With r2SCAN+rVV10, we obtain for a sheet of Ge2STe (Pmc21) (1 layer) (remark: doubtful) a valence band maximum below the vacuum level of 4.6 eV. With N12, we obtain for monoclinic manganese gallium oxide (MnGa$_2$O$_4$) (C2/m) (remark: not the ground state) a maximum site-projected spin moment of 4.430 μB. When MnGa2O4 (spinel, Fd-3m) is measured, the ordered moment is 3.6 μB (for Mn, Mn2+ on tetrahedral A sites, neutron diffraction). With PET-OMat-S+D3(BJ) (machine-learned potential), we obtain for a (110) slab of monoclinic rubidium thallium sulfide (RbTlS) (C2/m) (8.4 Å film) a γ$_{surf}$ of 0.3 J m⁻². With mBEEF, we obtain for a (10-10) slab of hexagonal yttrium palladium aluminum silicide (Y$_3$PdAl$_3$Si$_2$) (P-62m) (17.8 Å film) a DOS within ~0.2 eV of E$_F$ of 0.342 states/eV per atom. Calculations on an isolated sheet of rhombohedral silver technetium bromide (Ag$_2$TcBr$_6$) (R-3) (2 layers) with optB88-vdW yield a DOS within ~0.2 eV of E$_F$ of 1.150 states/eV per atom. Calculations on a (100) slab of tetragonal zirconium molybdenum nitride (ZrMoN) (P4/nmm) (8.0 Å film) with HSE06 hybrid DFT yield a calculated bandgap energy of 0.0 eV. Calculations on fluorine substituting for oxygen (F$_\text{O}$) (site 1 of 2) in monoclinic sodium plutonium oxide (Na$_5$PuO$_6$) (C2/m) (1 in 18) with HSE06 hybrid DFT (remark: doubtful: it includes the strain energy of another functional's geometry) yield a substitutional energy of -2.6 eV. With PET-MAD-S 1.6 (machine-learned potential), we obtain for a (110) slab of orthorhombic barium gallium germanide (BaGa$_2$Ge$_2$) (Cmcm) (12.2 Å film) a γ$_{surf}$ of 0.9 J m⁻².